First-principles data

With ωB97M-V/SMD//B3LYP-D4, we obtain for the cleavage of the Hf–O bond by aqueous OH⁻ in the Hf(OH)3-OHf(OH)3 cluster model of HfO2 (1 further explicit water, etchant at 1 mol/L, hydrolysis) (remark: this method missed its lab check; the change with temperature is unreliable; the metal has fewer neighbors than in many solids, so may react far more easily than its film; the metal may hold too few waters; with so few waters the separated reactants lie too high, so the etchant seems too reactive; ωB97M-V's barriers on metals are below measured ones; forms with a further bridge, which can be much lower, were left out) an activation free energy at 80 °C (largest rise from the reactants or any earlier minimum) of 60.5 kJ mol⁻¹ and a log10 of the pseudo-first-order Eyring rate constant per bond in s⁻¹ at 80 °C and 1 mol/L etchant of 3.9.